[r²SCAN] intermetallic CaIrIn₃Ga [#51]: unscreened plasma energy of free electrons = 3.42 eV, least unscreened plasma energy over polarisations = 2.63 eV, lowest plasmon = 12.95 eV, sunlight absorbed by an opaque piece = 43 %, daylight through a 10 nm film = 16 %, width of hyperbolic range = 0.00 eV
[r²SCAN] intermetallic MgNbNi₄ [#216]: log moment slope with log volume = 2.43, hydrostatic bulk modulus = 187 GPa
[r²SCAN] Pa₂N₂Po [#139]: magnetisation = 0.23 T, spin polarisation at Fermi level = 100 %
[r²SCAN] intermetallic Pd₄Au₃Pb [#139]: states at the Fermi level per eV per atom of its element (Pd 4d) = 0.32, states at the Fermi level per eV per atom of its element (Au 5d) = 0.14, states at the Fermi level per eV per atom of its element (Pb 6s) = 0.072, states at the Fermi level per eV per atom of its element (Pb 6p) = 0.55